Compound  System  Theory  Remark  Result
oxidative attack of H₂O₂ together with NH₃ on the Si–Si bond of the silicon model cluster SiH(SiH₃)₂-SiH₃ in water  3 further explicit waters, etchant at 1 mol/L, its parts already together, multistep oxidation  ωB97M-V/SMD//B3LYP-D4  this method missed its lab check  effective activation Gibbs energy at 25 °C (maximum rise above the lowest preceding minimum, reactants included) 87.3 kJ/mol; log₁₀(k_TST/s⁻¹) per bond (25 °C, [preassociated etchant] = 1 M) -2.5
the aqueous cleavage of the Si-O bond of Si(OSiH3)(OH)F-OSiH3 (a cluster model of SiO2) by HF  3 further explicit waters, etchant at 1 mol/L, an alternative to the lowest path found, associative path  r2SCAN-D4/SMD//B3LYP-D4  this method missed its lab check  effective activation Gibbs energy at 25 °C (maximum rise above the lowest preceding minimum, reactants included) 38.2 kJ/mol
water attack on Si(CH₃)₃-OSi(CH₃)₃ with Si–O bond rupture under aqueous conditions  3 further explicit waters, in pure water, direct path with no adduct  ωB97M-V/SMD//B3LYP-D4  this method missed its lab check  effective activation Gibbs energy at 25 °C (maximum rise above the lowest preceding minimum, reactants included) 162.8 kJ/mol; log10 of the pseudo-first-order Eyring rate constant per bond in s⁻¹ at 25 °C in pure water -15.7
aqueous-phase scission of the germanium–silicon bond in Ge(SiH₃)(OH)₂-SiH₃ (a molecular model for SiGe) by the HF₂⁻ ion  2 further explicit waters, etchant at 1 mol/L, associative path  LC-ωPBE-D3(BJ)/SMD//B3LYP-D4  this method missed its lab check; ωB97M-V's barriers for Ge and SiGe are far above those from measured etch rates  effective activation Gibbs energy at 25 °C (maximum rise above the lowest preceding minimum, reactants included) 149.5 kJ/mol; log₁₀(k_TST/s⁻¹) per bond (25 °C, [etchant] = 1 M) -13.4